Relaxed structures from a DFT study of interstitial H near the interface of pseudomorphic Al0.5Ga0.5N on GaN(0001)

They can include metastable forms and reference structures, such as a clean host or a free molecule. Learned potentials proposed many of the starting structures, and made any amorphous part.

A periodic cell (Al40Ga120HN160, charge +1), relaxed in HSE06:
321
Lattice="12.7344 0 0 0 11.0283 0 0 0 25.6158" pbc="T T T"
N 3.176 1.833 0.667
N 6.365 1.841 0.722
N 9.546 1.84 0.674
N 12.732 1.838 0.717
N 1.584 4.594 0.668
N 4.792 4.608 0.703
N 7.959 4.597 0.67
N 11.143 4.598 0.72
N 12.731 7.349 0.674
N 3.184 7.352 0.722
N 6.367 7.357 0.669
N 9.553 7.356 0.719
N 1.59 10.106 0.719
N 4.771 10.109 0.673
N 7.962 10.115 0.719
N 11.139 10.107 0.674
Ga 4.767 0.914 1.337
Ga 11.133 0.913 1.334
Ga 3.163 3.666 1.334
Ga 9.552 3.671 1.341
Ga 1.581 6.433 1.338
Ga 7.959 6.436 1.337
Ga 3.184 9.198 1.349
Ga 6.364 9.2 1.339
Ga 9.556 9.196 1.349
Ga 12.724 9.185 1.337
Ga 1.583 0.915 1.352
Ga 7.967 0.922 1.35
Ga 6.396 3.663 1.372
Ga 12.73 3.673 1.353
Ga 11.146 6.437 1.35
Ga 4.777 6.47 1.373
N 1.592 0.922 3.299
N 4.772 0.92 3.29
N 7.959 0.923 3.3
N 11.139 0.919 3.291
N 0.002 3.678 3.3
N 3.187 3.68 3.277
N 6.369 3.679 3.305
N 9.548 3.677 3.293
N 1.59 6.433 3.291
N 4.777 6.437 3.305
N 7.956 6.434 3.291
N 11.143 6.435 3.3
N 3.185 9.192 3.299
N 6.364 9.192 3.292
N 9.551 9.193 3.3
N 12.731 9.19 3.292
Ga 3.183 1.839 3.936
Ga 6.365 1.835 3.939
Ga 9.551 1.839 3.939
Ga 12.73 1.837 3.935
Ga 1.591 4.598 3.936
Ga 4.775 4.597 3.94
Ga 7.964 4.6 3.943
Ga 11.142 4.597 3.936
Ga -0.001 7.354 3.938
Ga 3.178 7.356 3.939
Ga 6.372 7.358 3.942
Ga 9.55 7.354 3.935
Ga 1.589 10.109 3.935
Ga 4.774 10.111 3.939
Ga 7.959 10.111 3.935
Ga 11.142 10.111 3.937
N 3.183 1.841 5.887
N 6.365 1.84 5.89
N 9.55 1.84 5.891
N 12.733 1.839 5.888
N 1.593 4.596 5.887
N 4.774 4.596 5.888
N 7.959 4.597 5.892
N 11.142 4.596 5.889
N 0 7.353 5.89
N 3.182 7.353 5.89
N 6.367 7.354 5.892
N 9.549 7.353 5.888
N 1.591 10.111 5.888
N 4.774 10.111 5.89
N 7.957 10.111 5.889
N 11.142 10.111 5.89
Ga 1.59 0.92 6.527
Ga 4.774 0.921 6.529
Ga 7.958 0.92 6.529
Ga 11.142 0.92 6.528
Ga -0.001 3.677 6.527
Ga 3.183 3.677 6.53
Ga 6.366 3.677 6.53
Ga 9.551 3.677 6.529
Ga 1.591 6.434 6.528
Ga 4.774 6.435 6.53
Ga 7.959 6.436 6.53
Ga 11.141 6.434 6.528
Ga -0.001 9.192 6.528
Ga 3.182 9.192 6.529
Ga 6.366 9.193 6.529
Ga 9.55 9.191 6.528
N 1.591 0.92 8.483
N 4.774 0.921 8.482
N 7.957 0.92 8.485
N 11.142 0.92 8.482
N -0.001 3.677 8.483
N 3.183 3.678 8.482
N 6.365 3.677 8.485
N 9.55 3.678 8.482
N 1.591 6.434 8.482
N 4.774 6.434 8.485
N 7.958 6.435 8.483
N 11.141 6.434 8.484
N -0.001 9.191 8.482
N 3.182 9.191 8.484
N 6.366 9.192 8.482
N 9.549 9.191 8.484
Ga 3.183 1.84 9.118
Ga 6.364 1.839 9.121
Ga 9.551 1.84 9.118
Ga 12.732 1.839 9.12
Ga 1.592 4.597 9.118
Ga 4.773 4.596 9.121
Ga 7.959 4.597 9.118
Ga 11.141 4.596 9.12
Ga 0 7.354 9.117
Ga 3.181 7.353 9.121
Ga 6.367 7.354 9.118
Ga 9.549 7.353 9.12
Ga 1.589 10.11 9.12
Ga 4.775 10.111 9.118
Ga 7.957 10.11 9.12
Ga 11.143 10.111 9.117
N 3.184 1.841 11.073
N 6.363 1.838 11.079
N 9.551 1.84 11.073
N 12.731 1.838 11.078
N 1.593 4.597 11.073
N 4.771 4.595 11.079
N 7.959 4.597 11.074
N 11.139 4.595 11.078
N 0.001 7.354 11.073
N 3.18 7.352 11.079
N 6.368 7.354 11.074
N 9.547 7.352 11.079
N 1.588 10.109 11.078
N 4.776 10.112 11.074
N 7.955 10.109 11.079
N 11.143 10.112 11.072
Ga 1.592 0.921 11.705
Ga 4.771 0.919 11.716
Ga 7.959 0.921 11.705
Ga 11.139 0.919 11.715
Ga 0.001 3.678 11.705
Ga 3.18 3.676 11.717
Ga 6.367 3.678 11.706
Ga 9.547 3.676 11.715
Ga 1.588 6.433 11.716
Ga 4.776 6.435 11.706
Ga 7.955 6.433 11.716
Ga 11.143 6.435 11.704
Ga 3.184 9.192 11.705
Ga 6.363 9.19 11.716
Ga 9.551 9.193 11.704
Ga 12.731 9.19 11.715
N 1.622 0.938 13.66
N 4.744 0.903 13.685
N 7.987 0.938 13.66
N 11.111 0.903 13.682
N 0.03 3.695 13.66
N 3.152 3.66 13.685
N 6.396 3.695 13.661
N 9.519 3.66 13.683
N 1.561 6.416 13.684
N 7.927 6.417 13.684
N 4.805 6.452 13.661
N 11.172 6.452 13.659
N 3.213 9.209 13.661
N 6.335 9.174 13.684
N 9.58 9.21 13.659
N 12.703 9.174 13.683
Ga 0.001 1.84 14.274
Al 3.181 1.839 14.263
Ga 6.368 1.841 14.276
Al 9.548 1.838 14.26
Al 1.59 4.595 14.263
Ga 4.776 4.598 14.277
Al 7.956 4.596 14.262
Ga 11.144 4.598 14.274
Ga 3.185 7.354 14.276
Al 6.364 7.353 14.263
Ga 9.552 7.355 14.273
Al 12.733 7.353 14.261
Ga 1.593 10.112 14.274
Al 4.773 10.11 14.262
Ga 7.96 10.112 14.274
Al 11.14 10.11 14.26
N 3.15 1.821 16.163
N 9.517 1.82 16.159
N 0.028 1.855 16.235
N 6.394 1.857 16.238
N 1.56 4.577 16.163
N 4.803 4.613 16.24
N 7.925 4.577 16.161
N 11.171 4.613 16.235
N 6.333 7.335 16.162
N 12.702 7.334 16.159
N 3.212 7.369 16.238
N 9.579 7.371 16.233
N 1.62 10.127 16.236
N 4.742 10.093 16.161
N 7.986 10.128 16.235
N 11.109 10.091 16.158
Al 1.595 0.922 16.794
Ga 4.765 0.915 16.799
Al 7.963 0.924 16.793
Ga 11.132 0.914 16.795
Al 0.004 3.68 16.793
Ga 3.173 3.672 16.801
Al 6.371 3.681 16.796
Ga 9.541 3.671 16.794
Ga 1.582 6.429 16.798
Al 4.78 6.438 16.797
Ga 7.95 6.43 16.795
Al 11.147 6.438 16.791
Al 3.188 9.194 16.794
Ga 6.357 9.188 16.797
Al 9.555 9.195 16.791
Ga 12.724 9.186 16.796
N 1.624 0.938 18.694
N 7.99 0.942 18.691
N 0.034 3.696 18.692
N 6.4 3.699 18.699
N 4.81 6.454 18.7
N 11.176 6.455 18.689
N 3.217 9.209 18.692
N 9.584 9.212 18.689
N 4.741 0.903 18.765
N 11.108 0.901 18.758
N 3.152 3.659 18.772
N 9.519 3.659 18.758
N 1.56 6.415 18.764
N 7.929 6.418 18.759
N 6.335 9.176 18.761
N 12.701 9.171 18.759
Ga 0.004 1.841 19.32
Al 3.174 1.832 19.325
Ga 6.374 1.842 19.322
Al 9.544 1.836 19.32
Al 1.582 4.593 19.325
Ga 4.784 4.602 19.323
Al 7.958 4.597 19.317
Ga 11.149 4.603 19.316
Al 12.727 7.35 19.321
Ga 3.189 7.359 19.322
Al 6.367 7.355 19.319
Ga 9.56 7.36 19.32
Ga 1.597 10.111 19.32
Al 4.768 10.107 19.322
Ga 7.969 10.117 19.32
Al 11.136 10.107 19.321
N 3.141 1.819 21.229
N 9.514 1.819 21.216
N 1.556 4.57 21.228
N 7.93 4.582 21.215
N 6.34 7.341 21.217
N 12.699 7.329 21.218
N 4.737 10.091 21.221
N 11.106 10.088 21.217
N 0.024 1.852 21.286
N 6.393 1.86 21.295
N 4.807 4.617 21.314
N 11.172 4.616 21.28
N 3.214 7.368 21.295
N 9.582 7.373 21.288
N 1.619 10.119 21.285
N 7.992 10.134 21.286
Al 1.581 0.909 21.846
Ga 4.762 0.913 21.849
Ga 3.177 3.672 21.819
Al 6.387 3.681 21.834
Ga 9.548 3.669 21.839
Al 12.725 3.673 21.845
Ga 1.578 6.428 21.849
Ga 7.956 6.434 21.846
Al 4.788 6.454 21.834
Ga 6.362 9.199 21.841
Ga 12.719 9.181 21.849
Al 7.964 0.927 21.853
Ga 11.127 0.909 21.85
Al 11.146 6.436 21.851
Al 3.185 9.194 21.854
Al 9.555 9.196 21.852
N 1.583 0.89 23.744
N 6.471 3.696 23.742
N 12.72 3.681 23.743
N 4.846 6.526 23.742
N 4.73 0.903 23.816
N 11.096 0.89 23.812
N 7.988 0.954 23.752
N 2.946 3.537 23.797
N 9.536 3.647 23.803
N 1.554 6.407 23.816
N 7.927 6.418 23.818
N 11.174 6.45 23.752
N 3.216 9.205 23.755
N 6.345 9.211 23.806
N 9.582 9.214 23.751
N 12.687 9.156 23.811
Al 3.122 1.72 24.396
Ga 6.367 1.83 24.394
Al 9.548 1.833 24.392
Ga 12.716 1.826 24.382
Al 1.469 4.604 24.398
Al 8.039 4.598 24.39
Ga 11.135 4.6 24.385
Al 12.719 7.35 24.392
Ga 3.174 7.361 24.394
Al 6.413 7.433 24.39
Ga 9.567 7.367 24.385
Ga 1.575 10.08 24.384
Al 4.77 10.107 24.391
Ga 7.977 10.134 24.384
Al 11.135 10.103 24.391
H 3.591 3.887 24.5
Ga 5.215 4.857 24.486

A periodic cell (Al40Ga120HN160, net moment 1 μB), relaxed in HSE06:
321
Lattice="12.7344 0 0 0 11.0283 0 0 0 25.6158" pbc="T T T"
N 3.177 1.832 0.686
N 6.365 1.838 0.726
N 9.544 1.837 0.681
N 12.732 1.838 0.726
N 1.585 4.593 0.685
N 4.774 4.594 0.731
N 7.953 4.593 0.681
N 11.14 4.596 0.726
N 3.181 7.354 0.732
N 6.364 7.352 0.686
N 9.548 7.353 0.726
N 12.724 7.352 0.686
N 1.589 10.109 0.726
N 4.769 10.106 0.682
N 7.957 10.11 0.726
N 11.135 10.108 0.681
Ga 1.591 0.92 1.35
Ga 4.768 0.914 1.337
Ga 7.96 0.921 1.348
Ga 11.133 0.916 1.334
Ga -0.001 3.678 1.349
Ga 3.174 3.67 1.335
Ga 9.541 3.672 1.334
Ga 1.58 6.43 1.335
Ga 4.777 6.436 1.349
Ga 7.951 6.429 1.337
Ga 6.359 9.188 1.337
Ga 9.551 9.193 1.348
Ga 12.723 9.188 1.337
Ga 6.37 3.677 1.351
Ga 11.141 6.435 1.35
Ga 3.184 9.194 1.351
N 1.588 0.919 3.305
N 4.769 0.917 3.297
N 7.956 0.919 3.304
N 11.136 0.917 3.295
N 3.177 3.674 3.296
N 6.365 3.676 3.305
N 9.544 3.674 3.295
N 12.731 3.676 3.304
N 1.585 6.431 3.296
N 4.773 6.434 3.304
N 7.953 6.431 3.297
N 11.139 6.433 3.305
N 3.18 9.191 3.306
N 6.361 9.189 3.297
N 9.548 9.19 3.304
N 12.727 9.189 3.297
Ga 3.18 1.837 3.935
Ga 6.362 1.836 3.932
Ga 9.547 1.838 3.934
Ga 12.728 1.837 3.932
Ga 1.588 4.595 3.934
Ga 4.77 4.593 3.931
Ga 7.956 4.595 3.936
Ga 11.137 4.593 3.932
Ga 3.178 7.351 3.931
Ga 6.364 7.352 3.935
Ga 9.545 7.351 3.932
Ga 12.73 7.352 3.935
Ga 1.586 10.108 3.933
Ga 4.772 10.109 3.936
Ga 7.954 10.108 3.932
Ga 11.138 10.109 3.935
N 3.179 1.837 5.893
N 6.362 1.837 5.891
N 9.546 1.837 5.892
N 12.729 1.837 5.891
N 1.587 4.594 5.892
N 4.77 4.594 5.891
N 7.954 4.594 5.893
N 11.137 4.594 5.891
N 3.178 7.351 5.891
N 6.363 7.351 5.893
N 9.546 7.351 5.891
N 12.73 7.351 5.893
N 1.586 10.108 5.892
N 4.771 10.108 5.893
N 7.954 10.108 5.891
N 11.138 10.108 5.893
Ga 1.586 0.918 6.525
Ga 4.771 0.918 6.525
Ga 7.954 0.918 6.525
Ga 11.138 0.918 6.525
Ga 3.179 3.675 6.525
Ga 6.362 3.675 6.525
Ga 9.546 3.675 6.525
Ga 12.729 3.675 6.525
Ga 1.587 6.432 6.525
Ga 4.77 6.432 6.525
Ga 7.954 6.432 6.525
Ga 11.137 6.432 6.525
Ga 3.178 9.189 6.525
Ga 6.363 9.189 6.525
Ga 9.545 9.189 6.525
Ga 12.729 9.189 6.525
N 1.586 0.918 8.485
N 4.77 0.918 8.482
N 7.953 0.918 8.485
N 11.137 0.918 8.482
N 3.178 3.675 8.482
N 6.361 3.675 8.484
N 9.546 3.675 8.482
N 12.729 3.675 8.484
N 1.587 6.432 8.482
N 4.77 6.432 8.484
N 7.954 6.432 8.482
N 11.137 6.432 8.485
N 3.178 9.189 8.485
N 6.362 9.189 8.482
N 9.545 9.189 8.485
N 12.729 9.189 8.482
Ga 3.179 1.837 9.115
Ga 6.361 1.836 9.118
Ga 9.546 1.837 9.115
Ga 12.728 1.836 9.118
Ga 1.587 4.594 9.115
Ga 4.769 4.593 9.118
Ga 7.955 4.594 9.115
Ga 11.136 4.593 9.118
Ga 3.177 7.35 9.118
Ga 6.363 7.351 9.115
Ga 9.544 7.35 9.118
Ga 12.73 7.351 9.115
Ga 1.585 10.107 9.118
Ga 4.771 10.108 9.115
Ga 7.953 10.107 9.118
Ga 11.138 10.108 9.115
N 3.18 1.838 11.072
N 6.359 1.835 11.078
N 9.547 1.838 11.072
N 12.726 1.835 11.078
N 1.588 4.595 11.072
N 4.768 4.592 11.078
N 7.956 4.595 11.072
N 11.134 4.592 11.078
N 3.176 7.349 11.078
N 9.543 7.35 11.078
N 6.364 7.352 11.072
N 12.731 7.352 11.072
N 1.584 10.106 11.078
N 4.772 10.109 11.072
N 7.951 10.106 11.078
N 11.139 10.109 11.072
Ga 1.588 0.919 11.703
Ga 4.768 0.916 11.714
Ga 7.955 0.918 11.704
Ga 11.134 0.916 11.715
Ga 3.176 3.673 11.714
Ga 6.364 3.676 11.704
Ga 9.543 3.673 11.715
Ga 12.73 3.676 11.704
Ga 1.584 6.431 11.715
Ga 4.772 6.433 11.704
Ga 7.951 6.43 11.715
Ga 11.139 6.433 11.704
Ga 3.18 9.19 11.704
Ga 6.359 9.188 11.715
Ga 9.547 9.19 11.704
Ga 12.726 9.188 11.715
N 1.617 0.936 13.657
N 4.74 0.9 13.681
N 7.984 0.935 13.658
N 11.107 0.9 13.682
N 0.025 3.692 13.658
N 3.148 3.657 13.681
N 6.393 3.692 13.658
N 9.515 3.657 13.682
N 1.556 6.415 13.682
N 4.801 6.45 13.658
N 7.923 6.414 13.682
N 11.167 6.45 13.658
N 3.209 9.207 13.658
N 6.332 9.171 13.682
N 9.576 9.206 13.659
N 12.698 9.171 13.682
Al 3.177 1.836 14.262
Ga 6.364 1.838 14.276
Al 9.544 1.836 14.264
Ga 12.731 1.838 14.276
Al 1.585 4.593 14.262
Ga 4.773 4.595 14.275
Al 7.953 4.593 14.262
Ga 11.139 4.596 14.276
Ga 3.18 7.353 14.276
Al 6.361 7.35 14.263
Ga 9.548 7.352 14.277
Al 12.727 7.35 14.263
Ga 1.588 10.11 14.276
Al 4.769 10.107 14.262
Ga 7.956 10.109 14.277
Al 11.136 10.107 14.264
N 3.146 1.817 16.158
N 9.513 1.818 16.16
N 0.023 1.853 16.233
N 6.391 1.852 16.233
N 1.554 4.575 16.158
N 4.8 4.61 16.233
N 7.923 4.576 16.158
N 11.165 4.611 16.233
N 6.33 7.332 16.158
N 12.696 7.333 16.159
N 3.207 7.369 16.233
N 9.574 7.367 16.235
N 1.614 10.126 16.233
N 4.739 10.09 16.158
N 7.982 10.124 16.235
N 11.104 10.089 16.16
Al 1.591 0.921 16.798
Ga 4.761 0.913 16.803
Al 7.959 0.92 16.799
Ga 11.128 0.912 16.803
Ga 3.169 3.669 16.8
Al 6.369 3.677 16.795
Ga 9.536 3.669 16.803
Al 12.733 3.677 16.795
Ga 1.576 6.427 16.8
Al 4.776 6.435 16.796
Ga 7.944 6.427 16.804
Al 11.142 6.435 16.799
Al 3.184 9.195 16.795
Ga 6.353 9.183 16.804
Al 9.55 9.192 16.8
Ga 12.72 9.184 16.803
N 1.62 0.939 18.693
N 7.989 0.936 18.694
N 0.025 3.693 18.688
N 6.401 3.692 18.687
N 4.804 6.452 18.689
N 11.171 6.452 18.694
N 3.212 9.215 18.688
N 9.579 9.208 18.694
N 4.739 0.901 18.762
N 11.106 0.898 18.763
N 3.147 3.656 18.758
N 9.514 3.656 18.762
N 1.554 6.414 18.758
N 7.921 6.413 18.764
N 6.33 9.17 18.764
N 12.698 9.171 18.763
Ga 0.002 1.842 19.332
Al 3.173 1.835 19.331
Ga 6.372 1.841 19.331
Al 9.54 1.833 19.331
Al 1.577 4.589 19.321
Ga 4.783 4.596 19.32
Al 7.949 4.59 19.331
Ga 11.146 4.598 19.332
Al 6.354 7.346 19.334
Al 12.724 7.348 19.331
Ga 3.186 7.361 19.32
Ga 9.553 7.355 19.333
Ga 1.595 10.114 19.331
Al 4.765 10.106 19.331
Ga 7.962 10.112 19.333
Al 11.132 10.104 19.332
N 3.144 1.818 21.225
N 9.511 1.815 21.225
N 1.535 4.564 21.208
N 7.923 4.573 21.224
N 6.32 7.327 21.228
N 12.694 7.331 21.225
N 4.737 10.093 21.224
N 11.102 10.086 21.225
N 0.023 1.853 21.294
N 6.397 1.851 21.294
N 4.823 4.598 21.272
N 11.166 4.612 21.294
N 3.208 7.395 21.273
N 9.575 7.368 21.295
N 1.615 10.131 21.294
N 7.984 10.123 21.295
Al 1.591 0.924 21.864
Ga 4.762 0.915 21.862
Al 7.961 0.918 21.863
Ga 11.127 0.91 21.862
Ga 3.17 3.675 21.856
Al 6.376 3.673 21.861
Ga 9.537 3.668 21.862
Al 12.73 3.676 21.861
Ga 1.581 6.425 21.856
Al 4.76 6.427 21.864
Ga 7.94 6.426 21.862
Al 11.142 6.435 21.864
Al 3.183 9.202 21.861
Ga 6.35 9.18 21.862
Al 9.551 9.191 21.864
Ga 12.72 9.184 21.862
H 3.2 5.525 22.728
N 1.621 0.936 23.76
N 4.739 0.895 23.823
N 7.991 0.939 23.76
N 11.104 0.9 23.822
N 3.147 3.638 23.838
N 0.03 3.696 23.759
N 6.4 3.695 23.759
N 9.513 3.656 23.822
N 1.539 6.423 23.838
N 7.923 6.413 23.823
N 4.82 6.461 23.779
N 11.17 6.453 23.76
N 3.214 9.211 23.759
N 6.332 9.172 23.823
N 9.581 9.21 23.76
N 12.693 9.173 23.822
Ga 0.001 1.84 24.389
Al 3.176 1.82 24.404
Ga 6.369 1.839 24.389
Al 9.543 1.836 24.397
Al 1.58 4.59 24.403
Ga 4.784 4.592 24.399
Al 7.953 4.592 24.398
Ga 11.143 4.598 24.389
Ga 3.184 7.363 24.399
Al 6.373 7.357 24.404
Ga 9.552 7.355 24.389
Al 12.714 7.357 24.403
Ga 1.59 10.11 24.389
Al 4.77 10.105 24.398
Ga 7.962 10.114 24.389
Al 11.133 10.109 24.398

A periodic cell (Al40Ga120HN160, charge -1), relaxed in HSE06:
321
Lattice="12.7344 0 0 0 11.0283 0 0 0 25.6158" pbc="T T T"
N 3.178 1.823 0.702
N 6.366 1.838 0.732
N 9.544 1.837 0.686
N 12.732 1.838 0.732
N 1.583 4.592 0.695
N 4.776 4.594 0.741
N 7.953 4.593 0.687
N 11.14 4.596 0.732
N 3.181 7.355 0.741
N 6.372 7.356 0.703
N 9.548 7.353 0.733
N 12.716 7.357 0.701
N 1.587 10.107 0.732
N 4.771 10.104 0.688
N 7.958 10.112 0.732
N 11.134 10.11 0.688
Ga 1.59 0.917 1.35
Ga 4.769 0.911 1.336
Ga 7.96 0.923 1.346
Ga 11.133 0.917 1.332
Ga 0.001 3.679 1.347
Ga 3.175 3.668 1.328
Ga 6.367 3.678 1.347
Ga 9.542 3.674 1.331
Ga 1.579 6.432 1.328
Ga 4.779 6.437 1.342
Ga 7.953 6.429 1.338
Ga 3.184 9.192 1.347
Ga 6.36 9.189 1.338
Ga 9.551 9.193 1.346
Ga 12.722 9.19 1.337
Ga 11.14 6.435 1.351
N 1.587 0.918 3.31
N 4.771 0.916 3.302
N 7.957 0.92 3.307
N 11.135 0.918 3.299
N 3.177 3.673 3.299
N 6.366 3.675 3.309
N 9.544 3.674 3.298
N 12.73 3.676 3.309
N 1.584 6.432 3.299
N 4.774 6.434 3.307
N 7.954 6.43 3.304
N 11.138 6.433 3.311
N 3.181 9.192 3.309
N 6.362 9.19 3.303
N 9.548 9.191 3.308
N 12.727 9.19 3.303
Ga 3.18 1.838 3.931
Ga 6.362 1.837 3.93
Ga 9.547 1.838 3.932
Ga 12.728 1.837 3.93
Ga 1.589 4.595 3.929
Ga 4.769 4.594 3.926
Ga 7.956 4.594 3.934
Ga 11.137 4.593 3.93
Ga 3.178 7.35 3.926
Ga 6.364 7.352 3.932
Ga 9.545 7.351 3.932
Ga 12.731 7.352 3.932
Ga 1.586 10.108 3.931
Ga 4.772 10.109 3.935
Ga 7.954 10.109 3.93
Ga 11.138 10.11 3.934
N 3.179 1.837 5.893
N 6.363 1.837 5.893
N 9.546 1.837 5.894
N 12.729 1.837 5.893
N 1.587 4.594 5.892
N 4.771 4.594 5.89
N 7.955 4.594 5.895
N 11.137 4.594 5.893
N 3.179 7.351 5.891
N 6.363 7.352 5.894
N 9.546 7.352 5.894
N 12.729 7.352 5.894
N 1.587 10.108 5.894
N 4.771 10.108 5.896
N 7.954 10.109 5.893
N 11.138 10.109 5.894
Ga 1.587 0.918 6.523
Ga 4.771 0.918 6.523
Ga 7.954 0.918 6.524
Ga 11.138 0.918 6.524
Ga 3.179 3.676 6.521
Ga 6.362 3.675 6.522
Ga 9.546 3.675 6.524
Ga 12.729 3.675 6.522
Ga 1.587 6.432 6.521
Ga 4.77 6.432 6.521
Ga 7.954 6.432 6.523
Ga 11.137 6.432 6.523
Ga 3.178 9.188 6.523
Ga 6.363 9.189 6.523
Ga 9.546 9.19 6.524
Ga 12.729 9.189 6.523
N 1.586 0.918 8.483
N 4.771 0.918 8.481
N 7.954 0.918 8.484
N 11.137 0.918 8.482
N 3.179 3.675 8.48
N 6.362 3.675 8.483
N 9.546 3.675 8.482
N 12.729 3.675 8.483
N 1.587 6.432 8.481
N 4.77 6.432 8.483
N 7.954 6.432 8.482
N 11.137 6.432 8.484
N 3.178 9.189 8.483
N 6.363 9.189 8.482
N 9.545 9.189 8.485
N 12.729 9.189 8.482
Ga 3.179 1.838 9.113
Ga 6.361 1.836 9.117
Ga 9.547 1.837 9.115
Ga 12.728 1.836 9.117
Ga 1.588 4.595 9.113
Ga 4.769 4.593 9.116
Ga 7.955 4.595 9.114
Ga 11.136 4.593 9.117
Ga 3.177 7.35 9.116
Ga 6.363 7.352 9.114
Ga 9.544 7.351 9.117
Ga 12.73 7.352 9.114
Ga 1.585 10.107 9.116
Ga 4.771 10.108 9.113
Ga 7.953 10.107 9.118
Ga 11.138 10.109 9.115
N 3.18 1.838 11.068
N 6.36 1.835 11.075
N 9.548 1.837 11.071
N 12.726 1.835 11.075
N 1.588 4.595 11.069
N 4.768 4.592 11.074
N 7.956 4.595 11.07
N 11.134 4.593 11.075
N 3.176 7.35 11.075
N 6.364 7.352 11.069
N 9.543 7.35 11.076
N 12.731 7.352 11.069
N 1.583 10.106 11.075
N 4.773 10.109 11.069
N 7.952 10.106 11.076
N 11.139 10.109 11.071
Ga 1.588 0.919 11.702
Ga 4.768 0.917 11.713
Ga 7.956 0.918 11.706
Ga 11.134 0.915 11.717
Ga 3.176 3.673 11.713
Ga 6.364 3.676 11.704
Ga 9.543 3.673 11.715
Ga 12.73 3.676 11.704
Ga 1.584 6.431 11.714
Ga 4.772 6.433 11.703
Ga 7.952 6.431 11.715
Ga 11.138 6.433 11.704
Ga 3.18 9.191 11.704
Ga 6.36 9.188 11.715
Ga 9.547 9.19 11.707
Ga 12.726 9.188 11.716
N 1.617 0.936 13.652
N 4.74 0.901 13.676
N 7.986 0.933 13.657
N 11.106 0.898 13.68
N 0.024 3.692 13.654
N 3.148 3.657 13.675
N 6.394 3.692 13.654
N 9.515 3.656 13.679
N 1.555 6.415 13.677
N 7.924 6.415 13.678
N 4.801 6.451 13.653
N 11.167 6.45 13.655
N 3.209 9.209 13.655
N 6.332 9.172 13.678
N 9.576 9.206 13.659
N 12.698 9.172 13.679
Al 3.177 1.836 14.262
Ga 6.365 1.836 14.278
Al 9.544 1.835 14.267
Ga 12.732 1.837 14.278
Al 1.585 4.593 14.261
Ga 4.773 4.595 14.275
Al 7.954 4.594 14.264
Ga 11.138 4.597 14.278
Ga 3.181 7.354 14.276
Al 6.362 7.351 14.265
Ga 9.548 7.351 14.285
Al 12.726 7.351 14.265
Ga 1.587 10.112 14.278
Al 4.771 10.109 14.264
Ga 7.956 10.108 14.284
Al 11.136 10.106 14.27
N 1.552 4.575 16.149
N 3.146 1.817 16.152
N 6.393 1.849 16.228
N 9.513 1.816 16.16
N 0.022 1.85 16.229
N 4.802 4.609 16.224
N 7.926 4.578 16.154
N 11.163 4.613 16.229
N 6.331 7.333 16.154
N 12.694 7.334 16.155
N 3.207 7.372 16.225
N 9.573 7.366 16.239
N 1.611 10.129 16.229
N 4.742 10.093 16.154
N 7.982 10.121 16.238
N 11.104 10.086 16.162
Al 1.594 0.925 16.807
Ga 4.759 0.916 16.812
Al 7.959 0.918 16.806
Ga 11.129 0.91 16.812
Ga 3.169 3.669 16.802
Al 6.374 3.675 16.792
Ga 9.536 3.669 16.81
Al 12.73 3.676 16.792
Ga 1.576 6.428 16.803
Al 4.775 6.436 16.796
Ga 7.94 6.427 16.817
Al 11.144 6.436 16.81
Al 3.184 9.201 16.794
Ga 6.35 9.18 16.817
Al 9.551 9.19 16.81
Ga 12.722 9.181 16.815
N 1.622 0.948 18.697
N 7.99 0.929 18.697
N 0.015 3.687 18.672
N 3.147 3.661 18.744
N 6.416 3.685 18.67
N 1.555 6.415 18.746
N 4.8 6.451 18.676
N 11.174 6.452 18.701
N 3.213 9.235 18.672
N 9.579 9.204 18.7
N 4.738 0.91 18.766
N 11.106 0.893 18.766
N 9.516 3.652 18.764
N 7.915 6.413 18.772
N 6.325 9.166 18.772
N 12.702 9.168 18.77
Ga 0.003 1.845 19.34
Ga 6.374 1.843 19.34
Al 9.54 1.828 19.34
Al 1.569 4.585 19.317
Ga 4.794 4.591 19.314
Al 7.95 4.587 19.338
Ga 11.148 4.596 19.341
Ga 9.552 7.35 19.349
Ga 3.186 7.377 19.315
Ga 1.599 10.123 19.343
Al 4.761 10.115 19.341
Ga 7.959 10.104 19.346
Al 11.134 10.097 19.344
Al 3.172 1.853 19.358
Al 0.002 7.34 19.359
Al 6.334 7.336 19.364
N 9.512 1.807 21.231
N 3.143 1.853 21.244
N 1.487 4.539 21.172
N 4.884 4.559 21.228
N 7.938 4.568 21.228
N 12.716 7.317 21.245
N 3.203 7.471 21.229
N 4.741 10.116 21.231
N 11.102 10.077 21.234
N 0.012 1.849 21.3
N 6.41 1.841 21.298
N 11.158 4.608 21.299
N 6.28 7.304 21.252
N 9.571 7.36 21.306
N 7.981 10.11 21.304
N 1.609 10.154 21.3
Al 1.599 0.948 21.87
Ga 4.753 0.94 21.867
Al 7.961 0.906 21.869
Ga 11.129 0.901 21.867
Al 6.39 3.665 21.856
Ga 9.539 3.666 21.868
Al 12.724 3.674 21.86
Ga 3.176 3.79 21.899
Ga 1.681 6.376 21.898
Al 4.638 6.358 21.914
Ga 7.914 6.424 21.867
Al 11.157 6.435 21.869
Al 3.183 9.226 21.856
Ga 6.331 9.159 21.867
Al 9.55 9.181 21.871
Ga 12.732 9.167 21.866
H 3.199 5.527 22.508
N 1.619 0.933 23.771
N 4.742 0.893 23.833
N 7.992 0.939 23.767
N 11.103 0.9 23.83
N 0.033 3.697 23.764
N 6.399 3.695 23.762
N 9.514 3.655 23.831
N 7.927 6.412 23.833
N 4.843 6.474 23.826
N 11.167 6.453 23.77
N 3.214 9.21 23.763
N 6.335 9.174 23.833
N 9.582 9.21 23.769
N 12.689 9.176 23.831
N 3.146 3.615 23.881
N 1.518 6.435 23.88
Ga 0.004 1.843 24.388
Al 3.177 1.818 24.411
Ga 6.366 1.843 24.387
Al 9.543 1.837 24.398
Al 1.594 4.598 24.402
Ga 4.767 4.603 24.392
Al 7.949 4.593 24.398
Ga 11.148 4.599 24.388
Ga 3.184 7.344 24.392
Al 6.376 7.358 24.413
Ga 9.551 7.351 24.388
Al 12.712 7.359 24.41
Ga 1.591 10.106 24.387
Al 4.769 10.102 24.397
Ga 7.96 10.114 24.389
Al 11.134 10.11 24.399
